DFT results

compound  case  theory  remark  ionisation energy (vertical) [eV]  IP_ad [eV]  adiabatic electron affinity EA_ad [eV]  VDE of the anion [eV]
gaseous Bi(OMe)3  name: trimethoxobismuth  PBE0-D3(BJ)//ωB97X-D3(BJ)  not checked against measurements  9.34  8.69  0.75  2.32